DFT results

Calculations on the complexation equilibrium [Ni(H2O)6]²⁺ + C7H4O3²⁻ ⇌ [Ni(C7H4O3)(H2O)4] + 2 H2O in water (ligand, in any protonation state: salicylate) with PBE0-D3(BJ)/SMD//B3LYP-D4 with 12 explicit outer waters (remark: the same calculation in ωB97M-V/SMD missed its lab check; the method's mean absolute error on like measurements is 2.2 log units) yield a log10 of the association constant at 25 °C of 12.0.